First-principles data

Within OFR2, Cs2PbCl6 (space group P-3m1) (remark: doubtful: it includes the strain energy of another functional's geometry) is found to have an energy of formation of -1.48 eV/atom.
KNa2Sb (space group Fm-3m) was studied in DFT-PBEsol, where its energy of formation equals -0.44 eV/atom.
tetragonal BaIr2GaSn (space group P4/nmm, #129) was studied in DFT (r2SCAN), where its energy of formation equals -0.50 eV/atom.
Al4InP3Sb2 (space group Imm2) was studied in r2SCAN+rVV10 (remark: doubtful: it includes the strain energy of another functional's geometry), where its energy of formation equals -0.42 eV/atom.
Within optPBE-vdW, Sr3Zn3SiGe2 (space group R32) is found to have an energy of formation of -0.52 eV/atom.
tetragonal ZrNi2Ge3 (space group I4/mmm, #139) was studied in PET-OMat-S (machine-learned potential), where its energy of formation equals -0.48 eV/atom.
Within optB88-vdW, monoclinic Nb4Se3S5 (space group Cm, #8) (remark: doubtful: it includes the strain energy of another functional's geometry) is found to have an energy of formation of -1.08 eV/atom.
Within PBEsol+D3, LiCuAl2Se4 (space group I-42m) is found to have an energy of formation of -0.82 eV/atom.